First-principles data

Formula; Space group; Theory; Result
ZnVO3F; P21/m, no. 11; r²SCAN; "mean onsite force constant of the zinc atoms 128 N/m; mean onsite force constant of the vanadium atoms 618 N/m; mean onsite force constant of the oxygen atoms 252 N/m; mean onsite force constant of the fluorine atoms 107 N/m"
SrZrTeO6; P-31c, no. 163; r²SCAN; "mean onsite force constant of the strontium atoms 93 N/m; mean onsite force constant of the zirconium atoms 368 N/m; mean onsite force constant of the tellurium atoms 750 N/m; mean onsite force constant of the oxygen atoms 220 N/m"
Hf2Hg; I4/mmm, no. 139; r²SCAN; "mean onsite force constant of the hafnium atoms 146 N/m; mean onsite force constant of the mercury atoms 69 N/m"
GaCrTeO6; P42nm, no. 102; r2SCAN+U; "mean onsite force constant of the gallium atoms 266 N/m; mean onsite force constant of the chromium atoms 380 N/m; mean onsite force constant of the tellurium atoms 714 N/m; mean onsite force constant of the oxygen atoms 265 N/m"
diiron phosphide (Fe2P); P-62m, no. 189; r²SCAN; "mean onsite force constant of the iron atoms 179 N/m; mean onsite force constant of the phosphorus atoms 212 N/m"
LaAu2O4; C2/c, no. 15; r²SCAN; "mean onsite force constant of the lanthanum atoms 151 N/m; mean onsite force constant of the gold atoms 326 N/m; mean onsite force constant of the oxygen atoms 162 N/m"
ZrGeF6; P2/c; r2SCAN+rVV10; "mean onsite force constant of the zirconium atoms 428 N/m; mean onsite force constant of the germanium atoms 166 N/m; mean onsite force constant of the fluorine atoms 118 N/m"
K2WBr6; I4/m, no. 87; r2SCAN+U+rVV10; "mean onsite force constant of the potassium atoms 18 N/m; mean onsite force constant of the tungsten atoms 247 N/m; mean onsite force constant of the bromine atoms 73 N/m"
ScAuGe; F-43m, no. 216; r²SCAN; "mean onsite force constant of the scandium atoms 140 N/m; mean onsite force constant of the gold atoms 143 N/m; mean onsite force constant of the germanium atoms 115 N/m"
Y3Cu4Si4; Immm, no. 71; r²SCAN; "mean onsite force constant of the yttrium atoms 147 N/m; mean onsite force constant of the copper atoms 86 N/m; mean onsite force constant of the silicon atoms 141 N/m"
Ba3Si6O9N4; P3, no. 143; r²SCAN; "mean onsite force constant of the barium atoms 95 N/m; mean onsite force constant of the silicon atoms 670 N/m; mean onsite force constant of the oxygen atoms 298 N/m; mean onsite force constant of the nitrogen atoms 454 N/m"
Ca2ZnO3; Cmc21, no. 36; r²SCAN; "mean onsite force constant of the calcium atoms 164 N/m; mean onsite force constant of the zinc atoms 155 N/m; mean onsite force constant of the oxygen atoms 149 N/m"